1. Mg3Rh2Cd3 (space group P-62m): r2SCAN meta-GGA net magnetic moment μ 0.0 μB per atom
2. Ga2Te3 (digallium tritelluride) (space group Imm2, No. 44): r2SCAN+rVV10 net magnetic moment μ 0.0 μB per atom
3. Y2AuSe (space group Cmcm): r2SCAN meta-GGA net magnetic moment μ 0.0 μB per atom
4. RhGeTe4 (space group C2/m, No. 12): r2SCAN+rVV10 net magnetic moment μ 0.0 μB per atom
5. InAg3La2Ca3F18 (space group P3, No. 143): PBE0 net magnetic moment μ 0.0 μB per atom
6. Pd2Te (space group Pnma, No. 62): r2SCAN+rVV10 net magnetic moment μ 0.0 μB per atom
7. Nb2Y2C3 (space group C2/m, No. 12): r2SCAN meta-GGA net magnetic moment μ 0.0 μB per atom
8. Ta3TiC4 (space group Pm-3m, No. 221): DFT (PBEsol) net magnetic moment μ 0.0 μB per atom
9. Gd4As3 (space group I-43d, No. 220): r2SCAN+rVV10 net magnetic moment μ 4.4 μB per atom
10. FeUSi (space group Pnma, No. 62): r2SCAN meta-GGA (remark: the magnetic order is undecided) net magnetic moment μ 0.2 μB per atom
11. GaNbCo2 (space group Fm-3m, No. 225): r2SCAN+rVV10 net magnetic moment μ 0.5 μB per atom [experiment: saturation moment per atom 0.347 μB (L2_1)]
12. ordered Au2Se0.0625S0.9375 (space group P-43m, No. 215): B3LYP net magnetic moment μ 0.0 μB per atom
13. Mg28CdZn2SnO32 (space group I4/mmm): r2SCANh net magnetic moment μ 0.0 μB per atom
14. SnC6P2H18Cl4 (space group P21/c, No. 14): r2SCAN+rVV10 net magnetic moment μ 0.0 μB per atom
15. Pd2ScLaGe2 (space group P-3m1, No. 164): r2SCAN meta-GGA net magnetic moment μ 0.0 μB per atom
16. Ni3Y8CaF32 (space group C2/m, No. 12): r2SCAN+U (remark: the magnetic order is undecided) net magnetic moment μ 0.0 μB per atom
17. TaFe3Sr3Si2O14 (space group P321, No. 150): r2SCAN meta-GGA (remark: the magnetic order is undecided) net magnetic moment μ 0.2 μB per atom
18. Ga2CuSc3 (space group P-3m1, No. 164): r2SCAN+rVV10 net magnetic moment μ 0.0 μB per atom
19. MoHf7O16 (space group P1, No. 1): r2SCAN0 (remark: the magnetic order is undecided) net magnetic moment μ 0.1 μB per atom
20. AlHf3C (space group Cmcm, No. 63): r2SCAN meta-GGA net magnetic moment μ 0.0 μB per atom
21. FeNi3Be2 (space group P4/mmm): r2SCAN meta-GGA net magnetic moment μ 0.6 μB per atom
22. Sn16Be15MnP32 (space group P-4, No. 81): r2SCAN meta-GGA (remark: the magnetic order is undecided) net magnetic moment μ 0.1 μB per atom
23. Tc7Fe3 (space group P21): r2SCAN meta-GGA (remark: the magnetic order is undecided) net magnetic moment μ 0.6 μB per atom
24. Ag2GeSeS2 (space group Cc, No. 9): r2SCAN+rVV10 net magnetic moment μ 0.0 μB per atom